First-principles data

formula  symmetry  system  method  remark  result
In2AlGaMg2O8  Pm  +3% uniaxial strain along [001]  SevenNet-l3i5 (machine-learned potential)  -  V/N 11.9 A^3/atom
HfSi3O8  R3m  -  PBEsol  doubtful: it includes the strain energy of another functional's geometry  formation enthalpy -2.94 eV/atom
hafnium oxide (HfO2)  P4_2/nmc  (001) biaxial strain, ε = +1%  SevenNet-0 (machine-learned potential)  -  energy difference ΔE with respect to the unstrained lattice 3.869 meV atom⁻¹; average of the two in-plane principal stresses (tension taken as positive) 5.448 GPa
HfZr3O8  Pmm2  (010) biaxial strain, ε = +1%  PET-OMat-S (machine-learned potential)  -  V/N 11.6 A^3/atom
YGa3Al4N8  Cm  -  MACE-MPA-0 (machine-learned potential)  -  V/N 11.9 A^3/atom
In3AuSn  Cm  -  PET-OMat-S (machine-learned potential)  doubtful  minimum optical phonon frequency ω_min at the Γ point (imaginary modes negative) 28.36 1/cm
BaFeSiO4  Pnma  -  r²SCAN  -  largest single-site spin moment (m_max) 3.640 μ_B
WSSe  -  free-standing 2D crystal, both in-plane lattice constants changed by -1.2%  GFN1-xTB (tight binding)  -  energy difference ΔE with respect to the unstrained lattice 3.662 meV atom⁻¹; mean normal membrane stress (tension positive) -1.647 N/m
SnGe3O8  C2/m  using the SnSi3O8 cell parameters  PBE  -  mean nearest-neighbour distance 1.855 angstrom; average distance from the Ge site to its 6 nearest neighbors 1.857 angstrom
GeSiO4  Pc  +1.5% [010] uniaxial strain  PBEsol  -  a-axis length 5.029 angstrom; b 7.166 angstrom; c-axis length 5.142 angstrom; mass per unit volume 2.952 g cm⁻³; mean nearest-neighbour distance 1.666 angstrom; smallest first-neighbour distance of oxygen 1.619 angstrom
InAlB2Sb4  Cm  -3% (001) biaxial strain, out-of-plane dimension fixed  PBE  -  density of states within about 0.2 eV of the Fermi energy 0.140 states/eV per atom
HfZr2VN4  P4mm  +2% (001) biaxial strain, out-of-plane dimension fixed  PBE  -  calculated band gap 0.00 eV
LiAg2CuSe2  P-6m2  -  HSEsol  -  calculated band gap 0.00 eV
Fe7W  Im-3m  -  PW91  -  density of states within about 0.2 eV of the Fermi energy 0.599 states/eV per atom; near-E_F spin polarization -0.07 %; largest single-site spin moment (m_max) 2.434 μ_B
calcium chromate (CaCrO4)  I4_1/amd  +1.5% (001) biaxial strain, out-of-plane dimension fixed  revPBE  doubtful  harmonic mean of the directional hole effective masses 5.715 mₑ
aluminum nitride (AlN)  -  free-standing 2D crystal  rSCAN  -  E_vac − E_VBM 5.61 eV
MnFeCo  I4mm  -1% uniaxial strain along [110]  MEAM (force field)  -  energy difference ΔE with respect to the unstrained lattice 0.365 meV atom⁻¹; applied uniaxial stress (σ > 0 for tension) -0.977 GPa
Al5InSb6  P31m  (0001) biaxial strain, ε = -1%  LDA  -  out-of-plane strain normal to (0001) 0.518 %
Cu2AgSn  Fm-3m  [110], [001] shear strain component = +4.5%  PBEsol  -  density of states within about 0.2 eV of the Fermi energy 0.215 states/eV per atom; average electron speed at the Fermi level 12.28 10⁵ m/s; energy difference ΔE with respect to the unstrained lattice 6.078 meV atom⁻¹; τ 2.807 GPa
AlIn  P4/mmm  -  PBE  -  a-axis length 3.217 angstrom; c-axis length 4.294 angstrom; mass per unit volume 5.298 g cm⁻³; mean nearest-neighbour distance 3.128 angstrom; smallest first-neighbour distance of aluminum 3.128 angstrom; longest Al–X distance (X = first-shell neighbor) 3.217 angstrom
CrSe2  -  sheet  HSE06  not the ground state  magnetic moment 0.75 μB/atom
GeBi2Te4  -  sheet  HSE06  doubtful  electron affinity χ 4.24 eV
TiSiC2  Cm  -  r²SCAN  doubtful: it includes the strain energy of another functional's geometry  formation enthalpy -0.26 eV/atom
Bi2P2Se3  R-3m  -  PET-MAD-S 1.6 (machine-learned potential)  doubtful: it relaxed to a cell whose proportions differ from the given one's by over 8%  minimum optical phonon frequency ω_min at the Γ point (imaginary modes negative) -155.5 1/cm